Calculated properties

r²SCAN with spin–orbit coupling gives holes in Ba2Cu2TeSF2 in P4mm a peak thermoelectric power factor per relaxation time at room temperature of 7.0 ×10¹⁰ W/(m K² s), a peak thermoelectric power factor per relaxation time at 600 K of 20 ×10¹⁰ W/(m K² s) and a peak thermoelectric power factor per relaxation time at 900 K of 33 ×10¹⁰ W/(m K² s). r²SCAN with spin–orbit coupling predicts that holes in Mg(AsF6)2 in P-1 (remark: The holes are so heavy that they may hop rather than move in bands, which the calculation assumes) has a peak thermoelectric power factor per relaxation time at room temperature of 6.1 ×10¹⁰ W/(m K² s), a peak thermoelectric power factor per relaxation time at 600 K of 5.9 ×10¹⁰ W/(m K² s) and a peak thermoelectric power factor per relaxation time at 900 K of 5.2 ×10¹⁰ W/(m K² s).